First-principles data

Crystal	Symmetry	System	Theory	Remark	Computed electronic band gap [eV]
CHfN<sub>2</sub>Nb<sub>2</sub>	No. 156	+2% biaxial strain in the (11-20) plane, other dimensions held	DFT (PBE)	-	0.00
huntite-type B<sub>4</sub>Fe<sub>3</sub>LaO<sub>12</sub>	-	+1.5% biaxial strain in the (0001) plane, other dimensions held	hybrid DFT (HSE06)	not the ground state	3.26